Calculated properties

We ran r2SCAN on interstitial C next to interstitial H in diamond cubic Si (Fd-3m) (charge -1, C1 symmetry, atom: the defect's C, with 1 H and 3 Si as neighbours) and found that its on-site force constant along the stiffest axis (all other atoms fixed) is 34.9 eV/Å², its on-site force constant along the intermediate principal axis (all other atoms fixed) is 27.5 eV/Å² and its on-site force constant along the softest direction (all other atoms fixed) is 18.0 eV/Å². When C substituting for Si in β-silicon nitride (charge +1, Cs symmetry, atom: the defect's C, with 3 N as neighbours) is calculated with r2SCAN, the on-site force constant along the stiffest axis (all other atoms fixed) is 51.8 eV/Å², the on-site force constant along the intermediate principal axis (all other atoms fixed) is 46.2 eV/Å² and the on-site force constant along the softest direction (all other atoms fixed) is 15.8 eV/Å². We ran r2SCAN on a defect pair of the H interstitial and Zr substituting for Hf in baddeleyite-type hafnium dioxide (charge +1, C1 symmetry, atom: the defect's H, with 1 O and 1 Hf as neighbours) and found that its on-site force constant along the stiffest axis (all other atoms fixed) is 42.6 eV/Å², its on-site force constant along the intermediate principal axis (all other atoms fixed) is 3.12 eV/Å², its on-site force constant along the softest direction (all other atoms fixed) is 2.02 eV/Å² and its ΔZPE (H − D, harmonic approximation) is 89 meV. We ran r2SCAN on a defect pair of P substituting for Si and Ga substituting for Si in alpha-quartz silicon dioxide (P3221) (charge 0, C1 symmetry, atom: the defect's P, with 4 O as neighbours) and found that its on-site force constant along the stiffest axis (all other atoms fixed) is 78.4 eV/Å², its on-site force constant along the intermediate principal axis (all other atoms fixed) is 60.4 eV/Å² and its on-site force constant along the softest direction (all other atoms fixed) is 59.6 eV/Å². We ran r2SCAN on a defect pair of the N interstitial and the N interstitial in 4H-silicon carbide (4H polytype, charge -2, Cs symmetry, atom: the other of the defect's two N, with 1 C and 3 Si as neighbours) (remark: further local modes may be missing) and found that its on-site force constant along the stiffest axis (all other atoms fixed) is 43.8 eV/Å², its on-site force constant along the intermediate principal axis (all other atoms fixed) is 28.4 eV/Å² and its on-site force constant along the softest direction (all other atoms fixed) is 24.3 eV/Å². We ran r2SCAN on a defect pair of C substituting for O and C substituting for O in bixbyite indium sesquioxide (charge +4, C1 symmetry, atom: the defect's C nearest to C, with 1 C, 3 In and 2 O as neighbours) (remark: further local modes may be missing) and found that its on-site force constant along the stiffest axis (all other atoms fixed) is 44.2 eV/Å², its on-site force constant along the intermediate principal axis (all other atoms fixed) is 23.9 eV/Å² and its on-site force constant along the softest direction (all other atoms fixed) is 10.3 eV/Å². We ran r2SCAN on a defect pair of the H interstitial and Y substituting for Al in alpha-aluminium oxide (R-3c) (charge -1, C3 symmetry, atom: the defect's H, with 1 Al and 1 Y as neighbours) and found that its on-site force constant along the stiffest axis (all other atoms fixed) is 22.3 eV/Å², its on-site force constant along the intermediate principal axis (all other atoms fixed) is 5.02 eV/Å², its on-site force constant along the softest direction (all other atoms fixed) is 5.00 eV/Å² and its ΔZPE (H − D, harmonic approximation) is 85 meV. When P substituting for O in InGaZnO4 (IGZO) (P2/m) (Ga and Zn ordered in rows, charge -1, Cs symmetry, atom: the defect's P, with 1 Zn and 3 In as neighbours) is calculated with r2SCAN (remark: the structure may be metastable in r2SCAN), the on-site force constant along the stiffest axis (all other atoms fixed) is 27.7 eV/Å², the on-site force constant along the intermediate principal axis (all other atoms fixed) is 14.0 eV/Å² and the on-site force constant along the softest direction (all other atoms fixed) is 12.7 eV/Å². We ran r2SCAN on a defect pair of Zn substituting for Ga and C substituting for O in monoclinic gallia (charge +3, at a 4-fold site of Ga and a 3-fold site of O, C1 symmetry, atom: the defect's C, with 3 O as neighbours) and found that its on-site force constant along the stiffest axis (all other atoms fixed) is 74.9 eV/Å², its on-site force constant along the intermediate principal axis (all other atoms fixed) is 61.9 eV/Å² and its on-site force constant along the softest direction (all other atoms fixed) is 21.2 eV/Å².